Formula, Space group, Theory, Formation energy [eV/atom]
InGa3, Cmcm, r2SCAN+rVV10, 0.1
rhombohedral CsTa(BO3)2, R-3m, DFT (r2SCAN), -2.8